First-principles data

When Cu₃TaTe₂Se₂ in Cmm2, orthorhombic is calculated with HSE06+D3, the cell volume per atom is 23.0 A^3/atom.
We ran r²SCAN on beta1-K₂ThF₆ and found that its cell volume per atom is 15.8 A^3/atom.
When Hg₂SeS₃O₁₄ in Pc, monoclinic is calculated with HSE06+D3, the cell volume per atom is 13.9 A^3/atom.
When intermetallic ScMo₃ in Pm3̄n, cubic is calculated with r²SCAN, the cell volume per atom is 16.7 A^3/atom.